Computed values

With HSE06, we obtain for a Ga dangling bond (backed by three N) with added F near the interface of SiO2 on the polar faces of GaN (0.6 Å into the GaN from interface 1, the Ga face, (0001), of GaN against SiO2) (remark: one site in one model; the site was built around H, so may be tight; a lower structure may be missing; not checked against measurements) a binding energy of F referenced to interstitial F (4.9 Å into GaN), Fermi energy at the VBM of GaN, positive = bound of 3.66 eV.